First-principles data

| Compound | Symmetry | Functional | Result |
|---|---|---|---|
| orthorhombic AgCuRu2 | Pmmm | DFT (PBEsol) | density ρ 11.19 g/cm3; average nearest-neighbor distance ⟨dNN⟩ 2.460 Å; a-axis lattice constant 2.619 Å; lattice parameter b 4.113 Å; c-axis lattice parameter 5.146 Å; mean bond length between the Ru site and its 11 nearest neighbours 2.695 Å |
| rhombohedral HfMoC2 | R-3m | DFT (PBE) | density ρ 10.90 g/cm3; average nearest-neighbor distance ⟨dNN⟩ 2.231 Å; a-axis lattice constant 3.175 Å; c-axis lattice parameter 15.63 Å; mean bond length between the Hf site and its 6 nearest neighbours 2.285 Å |